DFT results

low-cristobalite SiO<sub>2</sub> (101) facet terminated by single silanols at 4.9/nm², C atom (in C4H10Al; bonded to 3 H and C; 1.5 Å above the adsorbate-free surface's top heavy atom) of the adsorbed product of the step O-H* + AlEt3 → O-AlEt2* + C2H6, at a coverage of 0.61/nm² by r2SCAN+rVV10 (remark: the product may have lower forms) => d(C–H) 1.09 Å, C–C bond length 1.54 Å